Calculated properties

At the transition-state theory on HSE06-D3(BJ)//r²SCAN+rVV10 level, the reaction SiMe3(NMe2) → SiMe3* + NMe2* (opening one of the surface's Si-O bonds; SiMe3(NMe2) = (dimethylamino)trimethylsilane) on dried a-SiO2 substrate with strained Si exposed at the surface and free OH at 1.4 groups/nm² (1.45 nm² surface unit cell, gas-phase pressure of 10 Pa) (remark: r2SCAN+rVV10 missed its lab check on sticking probabilities; a lower path may exist; an unconfirmed saddle; one patch of a glass that a learned potential made; the slab has a lower form; with estimated vibrations) shows a log10 of net reaction events per site per second at 150 °C, disregarding competing reactions of 3.9, a log10 of net reaction events per site per second at 250 °C, disregarding competing reactions of 4.3, a log10 of net reaction events per site per second at 350 °C, disregarding competing reactions of 4.3 and a log10 of net reaction events per site per second at 450 °C, disregarding competing reactions of 4.1.